{"compound": "uncovered Nb(110) surface", "system": "reaction W(CO)6 → W(CO)5* + CO* (dissociative adsorption), surface supercell of 1.23 nm²", "method": "r²SCAN+rVV10", "remark": "the saddle covers only a later part of the step; the saddle may be that of another motion", "q_Bader of the reacting Nb atom at the TS [e]": 0.65, "q_Bader of the reacting W atom at the TS [e]": 1.44, "q_Bader of the reacting C atom at the TS [e]": -0.36}